Crystal; Space group; Theory; Result
trigonal TaCo3Ga2; P-3m1; r2SCAN+rVV10, from the Fermi surface; mean intraband plasma frequency 2.13 eV
rhombohedral Y3VO6; R-3; r2SCAN+U+rVV10; ΔH_f -3.60 eV atom⁻¹